{"compound": "Ga6Te3SeS2", "system": "point defect V_S (q = 0) in a sheet, 36-atom simulation cell", "method": "PBEsol", "remark": "doubtful", "ionization potential [eV]": 5.39}